Simulation summary

1. three-Ga-backed N dangling-bond trap near Si3N4 on polar-face GaN, 0.8 Å into the GaN from interface 2, the N face, (000-1), of GaN against Si3N4, total charge 0, reaction: N-H + H′2 → N-H′ + HH′: RPBE (remark: one path at one site in one model; an end point may not be fully relaxed; more than one step, with one saddle converged; not checked against measurements) E(TS) w.r.t. isolated passivated site (q = 0) + gas-phase H2 1.43 eV